First-principles data

Calculations on PtPdV6 [Pm-3, #200] with MACE-MPA-0 (machine-learned potential) (remark: without LO-TO splitting) yield a highest-frequency Γ mode without LO–TO splitting of 203 cm⁻¹.
With r²SCAN, we obtain for Ga3Fe2 [P-3m1, #164] an average DOS within approximately ±0.2 eV of the Fermi level of 0.288 states/eV per atom, a spin polarization near E_F of -23.84 %, a G_H of 63.97 GPa, a Young's modulus (Voigt–Reuss–Hill average) of 160.4 GPa, a second-order elastic constant C11 of 198.5 GPa and a second-order elastic constant C12 of 82.61 GPa.
Calculations on Zn2Au2Ca3Sb4 [P-3m1, #164] with MACE-MPA-0 (machine-learned potential) yield an enthalpy of formation of -0.65 eV/atom.
Calculations on GePt2S4Se2 [P3m1, #156] with r²SCAN+rVV10 yield a lowest photon energy hν with α ≥ 10 μm⁻¹ of 1.465 eV, a reflectivity R(λ = 589 nm) of 45.13 %, a refractive index at 589 nm of 4.107, an extinction coefficient at 589 nm of 1.965, a refractive index at 193 nm of 2.335 and an extinction coefficient at 193 nm of 1.914.